Sc3Rh2 (space group P-3m1), (0001) surface, 16.6 Å film by DFT-PBEsol → surface formation energy 1.05 J/m^2
Ba₂Cd(110) slab (space group I4/mmm), 11.9-Å-thick slab by DFT-HSE06 (remark: doubtful: it includes the strain energy of another functional's geometry) → surface formation energy 0.36 J/m^2
Rh₃Ga(111) slab (space group Pm3̄m), 13.1-Å-thick slab by BEEF-vdW (remark: doubtful: it includes the strain energy of another functional's geometry) → surface formation energy 1.47 J/m^2
Co₃Ni₂Ag(112̄0) slab (space group P6̄m2), 7.6-Å-thick slab by BEEF-vdW (remark: doubtful: it includes the strain energy of another functional's geometry) → surface formation energy 1.67 J/m^2
MgZnIn(112̄0) slab (space group P6̄m2), 13.9-Å-thick slab by DFT-r2SCAN → surface formation energy 0.67 J/m^2
Pu2Pt (space group Pnma), (001) surface, 4.6 Å film by DFT-PBEsol → surface formation energy 1.09 J/m^2
Ba₂AuCu(110) slab (space group Fm3̄m), 5.5-Å-thick slab by DFT-HSE06 (remark: doubtful: it includes the strain energy of another functional's geometry) → surface formation energy 0.35 J/m^2
TiV₂C₂(010) slab (space group Immm), 8.0-Å-thick slab by MS-PBEl (remark: doubtful: it includes the strain energy of another functional's geometry) → surface formation energy 2.27 J/m^2